Computed values

compound  case  method  remark  mean reaction energy per molecule [eV]
amorphous HfO₂ film surface with an areal OH density of 6.7/nm²  full inhibitor layer of (3-aminopropyl)triethoxysilane (bound by APTES + H* → SiC7H18NO2* + C2H6O), A = 1.19 nm², θ = 1.7 molecules nm⁻²  HSE06-D3(BJ)//r2SCAN+rVV10  r2SCAN+rVV10 missed its lab check on layers' densities and losses; one patch of a glass that a learned potential made  -1.69